Simulation summary

| Formula | System | Functional | Remark | Nuclear quadrupole interaction constant C_Q(¹¹⁵In) [MHz] | Electric-field-gradient (EFG) asymmetry η |
|---|---|---|---|---|---|
| amorphous In-Zn oxide (In:Zn = 5:1) | In atom (bonded to 5 O and 1 H; to 6 O without the defect; 2.13 Å from the defect) at an O vacancy holding one H (charge +1; as H on metal; the missing O was bonded to 2 In and 2 Zn; nearest metals Zn at 1.9 Å, In at 2.2 Å, In at 2.3 Å, Zn at 2.7 Å and In at 3.8 Å) | DFT (r2SCAN) | such values missed their lab check, which had only other elements; a learned potential made the glass; the sign means little, as η is near 1 | 222 | 0.99 |